Formula  Case  Theory  Remark  E_v(doped) − E_v(undoped) for the lowest sublevel of the split edge [eV]  Spectral weight of the lowest sublevel of the split valence band edge [%]  Energy of the second-lowest VBM-derived level in the doped crystal relative to the undoped VBM [eV]  Spectral weight in the next-to-lowest level arising from valence band edge splitting [%]
SiGe (F-43m) at 6.25% Zn occupancy of the Ge site (1.5×10²¹ Zn atoms per cm³)  ordered alloy supercell, periodic charge-neutral doping, pristine r2SCAN lattice constants, SOC not included  HSE06 on r²SCAN geometries  not checked against measurements  -0.879  12  0.415  86